1. CaF2-type CoSi₂: revPBE lowest optical phonon at the zone centre (negative if imaginary) 320.4 cm⁻¹
2. CdZnSeTe (No. 160), (101̄0)-plane biaxial strain: +1.2%: Stillinger-Weber (force field) lowest optical phonon at the zone centre (negative if imaginary) 68.27 cm⁻¹
3. CsCl-type TiRu, (111)-plane biaxial strain: +3.6%: MACE-MPA-0 (machine-learned potential) lowest optical phonon at the zone centre (negative if imaginary) 176.0 cm⁻¹
4. Ge₂Si (No. 119), (110)-plane biaxial strain: +1%: DFT-PBEsol lowest optical phonon at the zone centre (negative if imaginary) 79.06 cm⁻¹
5. In₂O (No. 224): DFT-PBEsol lowest optical phonon at the zone centre (negative if imaginary) -85.93 cm⁻¹
6. Al₂PAs (No. 160): DFT-PBEsol lowest optical phonon at the zone centre (negative if imaginary) 85.19 cm⁻¹, mean electronic relative permittivity 8.897, long-wavelength refractive index (mean over directions) 2.983, birefringence (extraordinary less ordinary index) 0.000
7. Li₂CuSb (No. 216), under biaxial strain of +2% in the (001) plane, other dimensions fixed: PET-MAD-S 1.6+D3(BJ) (machine-learned potential) lowest optical phonon at the zone centre (negative if imaginary) 121.2 cm⁻¹
8. Cd2SSe (P3m1), +1% uniaxial strain along [0001]: Stillinger-Weber (force field) lowest optical phonon at the zone centre (negative if imaginary) 84.26 cm⁻¹
9. HgZnS₂ (No. 156): rev-vdW-DF2 lowest optical phonon at the zone centre (negative if imaginary) -26.57 cm⁻¹
10. hexagonal-diamond Ge, (101̄0)-plane biaxial strain: +2.4%: DFT-PBE lowest optical phonon at the zone centre (negative if imaginary) 54.18 cm⁻¹
11. Sn3N4 (P31c): PET-OMat-S+D3(BJ) (machine-learned potential) lowest optical phonon at the zone centre (negative if imaginary) 51.88 cm⁻¹
12. TaMoN₂ (No. 194): MACE-MPA-0 (machine-learned potential) lowest optical phonon at the zone centre (negative if imaginary) 81.07 cm⁻¹
13. AlTaO₄ (No. 119): MACE-MPA-0 (machine-learned potential) lowest optical phonon at the zone centre (negative if imaginary) 158.8 cm⁻¹
14. WC-type NbN (No. 187), (101̄0)-plane biaxial strain: -1.6%: PET-OMat-S (machine-learned potential) lowest optical phonon at the zone centre (negative if imaginary) 534.3 cm⁻¹
15. MoSe₂, two-dimensional crystal, in-plane ε_xx = ε_yy = +1%: CHGNet 0.3.0 (machine-learned potential) lowest optical phonon at the zone centre (negative if imaginary) 117.1 cm⁻¹
16. tausonite (SrTiO₃), uniaxial strain ∥ [001]: -1%: rigid-ion Morse (force field) lowest optical phonon at the zone centre (negative if imaginary) 170.2 cm⁻¹
17. 2H-WSe₂ (No. 194), (0001)-plane biaxial strain: -0.5%: PBE+D3(BJ) lowest optical phonon at the zone centre (negative if imaginary) 27.12 cm⁻¹, mean electronic relative permittivity 13.07, long-wavelength refractive index (mean over directions) 3.615; vs measured: unstrained WSe2 (P63/mmc): refractive index = 4.5
18. CaCd₂As₂ (No. 164), (0001)-plane biaxial strain: -1%: DFT-PBE lowest optical phonon at the zone centre (negative if imaginary) 64.30 cm⁻¹
19. AlCu (No. 123), (110)-plane biaxial strain: +1%: DFT-PBEsol lowest optical phonon at the zone centre (negative if imaginary) 228.8 cm⁻¹
20. KNaAl2Te4 (I422), +1.5% uniaxial strain along [001]: DFT-PBEsol lowest optical phonon at the zone centre (negative if imaginary) 48.91 cm⁻¹
21. In3PAsSb (Imm2): DFT-PBEsol lowest optical phonon at the zone centre (negative if imaginary) 40.03 cm⁻¹
22. orthorhombic SiS₂: DFT (LDA) (remark: doubtful: it relaxed to a cell whose proportions differ from the given one's by over 8%) lowest optical phonon at the zone centre (negative if imaginary) 83.28 cm⁻¹
23. half-Heusler NbCoSb: DFT (r2SCAN) lowest optical phonon at the zone centre (negative if imaginary) 194.1 cm⁻¹
24. ZrO2 (P42/nmc): PET-OMat-S (machine-learned potential) lowest optical phonon at the zone centre (negative if imaginary) 92.20 cm⁻¹
25. HgZnTe₂ (No. 115), uniaxial strain ∥ [001]: -4.5%: Stillinger-Weber (force field) lowest optical phonon at the zone centre (negative if imaginary) 62.95 cm⁻¹
26. CdHg3SeTe3 (Pmm2): DFT-PBEsol lowest optical phonon at the zone centre (negative if imaginary) 19.83 cm⁻¹
27. GaAl5P3As3 (Cm): PET-OMat-S (machine-learned potential) lowest optical phonon at the zone centre (negative if imaginary) 63.18 cm⁻¹
28. In₂GaAlO₆ (No. 146): DFT-PBEsol lowest optical phonon at the zone centre (negative if imaginary) 138.1 cm⁻¹, mean electronic relative permittivity 4.432, long-wavelength refractive index (mean over directions) 2.105, birefringence (extraordinary less ordinary index) -0.007
29. TiSi (No. 65), (010)-plane biaxial strain: +0.5%: DFT-PBE lowest optical phonon at the zone centre (negative if imaginary) 121.1 cm⁻¹
30. CdHgSSe (R3m), -2% biaxial strain in the (0001) plane: DFT-PBEsol lowest optical phonon at the zone centre (negative if imaginary) 26.79 cm⁻¹
31. Ag3Cu3Sn2 (Pmm2): SevenNet-l3i5 (machine-learned potential) lowest optical phonon at the zone centre (negative if imaginary) 38.83 cm⁻¹
32. R8 Si (No. 148): spline MEAM (force field) (remark: doubtful: this method may have relaxed the cell to another structure than the given one) lowest optical phonon at the zone centre (negative if imaginary) 238.4 cm⁻¹